{"formula": "Sn4CGe3", "sg": "P3m1", "xc": "r2SCAN", "remark": "doubtful", "density of states within about 0.2 eV of the Fermi energy [states/eV per atom]": 0.242}
{"formula": "NbSnS2Se2", "sg": "P-3m1", "xc": "r2SCAN-L", "density of states within about 0.2 eV of the Fermi energy [states/eV per atom]": 0.378}